Calculated properties

[HSE06 + SOC] Ce(SO4)2·4H2O (Fddd), electrons (remark: The electrons are so heavy that they may hop rather than move in bands, which the calculation assumes): maximum S²σ/τ at 300 K = 0.54 ×10¹⁰ W/(m K² s), maximum S²σ/τ at 600 K = 0.37 ×10¹⁰ W/(m K² s), maximum S²σ/τ at 900 K = 0.27 ×10¹⁰ W/(m K² s)
[HSE06 + SOC] ordered Mg0.25Cd0.25Zn0.5S (I-42m), hole-type charge carriers: maximum S²σ/τ at 300 K = 18 ×10¹⁰ W/(m K² s), maximum S²σ/τ at 600 K = 52 ×10¹⁰ W/(m K² s), maximum S²σ/τ at 900 K = 84 ×10¹⁰ W/(m K² s)
[r²SCAN + SOC] CaZnOSe (P6_3mc), hole-type charge carriers: maximum S²σ/τ at 300 K = 5.7 ×10¹⁰ W/(m K² s), maximum S²σ/τ at 600 K = 20 ×10¹⁰ W/(m K² s), maximum S²σ/τ at 900 K = 36 ×10¹⁰ W/(m K² s)
[r²SCAN + SOC] Ba2ZnMoO6 (Fm-3m), holes: maximum S²σ/τ at 300 K = 64 ×10¹⁰ W/(m K² s), maximum S²σ/τ at 600 K = 100 ×10¹⁰ W/(m K² s), maximum S²σ/τ at 900 K = 110 ×10¹⁰ W/(m K² s)
[r²SCAN + SOC] Ba2ZrSnO6 (Fm-3m), electrons in the conduction band: maximum S²σ/τ at 300 K = 8.3 ×10¹⁰ W/(m K² s), maximum S²σ/τ at 600 K = 27 ×10¹⁰ W/(m K² s), maximum S²σ/τ at 900 K = 53 ×10¹⁰ W/(m K² s)
[r²SCAN + SOC] scheelite-type NaReO4, hole-type charge carriers: maximum S²σ/τ at 300 K = 13 ×10¹⁰ W/(m K² s), maximum S²σ/τ at 600 K = 23 ×10¹⁰ W/(m K² s), maximum S²σ/τ at 900 K = 27 ×10¹⁰ W/(m K² s)
[HSE06 + SOC] ScAlCO (R-3m), hole-type charge carriers: maximum S²σ/τ at 300 K = 12 ×10¹⁰ W/(m K² s), maximum S²σ/τ at 600 K = 23 ×10¹⁰ W/(m K² s), maximum S²σ/τ at 900 K = 33 ×10¹⁰ W/(m K² s)
[HSE06 + SOC] Na2CuAs (Cmcm), holes: maximum PF/τ at 300 K with a Seebeck coefficient of at least 100 μV/K in magnitude = 4.0 ×10¹⁰ W/(m K² s)
[r²SCAN + SOC] Ba2MgAsP (Cmc21), holes (remark: The undoped crystal's own electrons and holes change the coefficient by 10 μV/K or more up to 10¹⁸ per cm³ at 900 K, and the second set's often at heavier doping and lower temperature too. Those values hang on the gap, and on giving electrons and holes the same relaxation time. r2SCAN usually makes a gap too narrow. HSE06 gives these bands a gap of 1.37 eV): maximum S²σ/τ at 300 K = 4.1 ×10¹⁰ W/(m K² s), maximum S²σ/τ at 600 K = 11 ×10¹⁰ W/(m K² s), maximum S²σ/τ at 900 K = 17 ×10¹⁰ W/(m K² s)
[r²SCAN + SOC] LaAlGe (I4_1md), hole-type charge carriers (remark: The undoped crystal's own electrons and holes change the coefficient by 10 μV/K or more up to 10²⁰ per cm³ at 300 K, up to 10²¹ at 600 K and up to 10²¹ at 900 K, and the second set's often at heavier doping and lower temperature too. Those values, of which some even have their sign reversed, hang on the overlap, and on giving electrons and holes the same relaxation time. r2SCAN can close a real gap. HSE06 gives these bands no gap): maximum S²σ/τ at 300 K = 24 ×10¹⁰ W/(m K² s), maximum S²σ/τ at 600 K = 41 ×10¹⁰ W/(m K² s), maximum S²σ/τ at 900 K = 35 ×10¹⁰ W/(m K² s)
[HSE06 + SOC] Sn2O3 (C2/m), electrons in the conduction band: maximum PF/τ at 300 K with a Seebeck coefficient of at least 100 μV/K in magnitude = 4.9 ×10¹⁰ W/(m K² s), maximum PF/τ at 600 K with a Seebeck coefficient of at least 100 μV/K in magnitude = 13 ×10¹⁰ W/(m K² s), maximum PF/τ at 900 K with a Seebeck coefficient of at least 100 μV/K in magnitude = 46 ×10¹⁰ W/(m K² s)
[r²SCAN + SOC] Ba3In2P4 (C2/c), holes: maximum S²σ/τ at 300 K = 3.9 ×10¹⁰ W/(m K² s), maximum S²σ/τ at 600 K = 11 ×10¹⁰ W/(m K² s), maximum S²σ/τ at 900 K = 19 ×10¹⁰ W/(m K² s)
[HSE06 + SOC] BeGeAsP (I2_12_12_1), electrons in the conduction band: maximum PF/τ at 300 K with a Seebeck coefficient of at least 100 μV/K in magnitude = 5.7 ×10¹⁰ W/(m K² s), maximum PF/τ at 600 K with a Seebeck coefficient of at least 100 μV/K in magnitude = 26 ×10¹⁰ W/(m K² s)
[r²SCAN + SOC] wurtzite CdSe (P6_3mc), hole-type charge carriers (remark: The undoped crystal's own electrons and holes change the coefficient by 10 μV/K or more up to 10¹⁸ per cm³ at 900 K, and the second set's often at heavier doping and lower temperature too. Those values hang on the gap, and on giving electrons and holes the same relaxation time. r2SCAN usually makes a gap too narrow. HSE06 gives these bands a gap of 1.45 eV): maximum S²σ/τ at 300 K = 5.8 ×10¹⁰ W/(m K² s), maximum S²σ/τ at 600 K = 18 ×10¹⁰ W/(m K² s), maximum S²σ/τ at 900 K = 38 ×10¹⁰ W/(m K² s)
[r²SCAN + SOC] CuMg14AlO16 (P4/mmm), electrons in the conduction band (remark: The undoped crystal's own electrons and holes change the coefficient by 10 μV/K or more up to 10¹⁸ per cm³ at 900 K, and the second set's often at heavier doping and lower temperature too. Those values hang on the gap, and on giving electrons and holes the same relaxation time. r2SCAN usually makes a gap too narrow. HSE06 gives these bands a gap of 2.36 eV): maximum S²σ/τ at 300 K = 2.5 ×10¹⁰ W/(m K² s), maximum S²σ/τ at 600 K = 6.9 ×10¹⁰ W/(m K² s), maximum S²σ/τ at 900 K = 13 ×10¹⁰ W/(m K² s)
[r²SCAN + SOC] CaMg2CrN4 (Pmn2_1), hole-type charge carriers: maximum S²σ/τ at 300 K = 17 ×10¹⁰ W/(m K² s), maximum S²σ/τ at 600 K = 32 ×10¹⁰ W/(m K² s), maximum S²σ/τ at 900 K = 36 ×10¹⁰ W/(m K² s)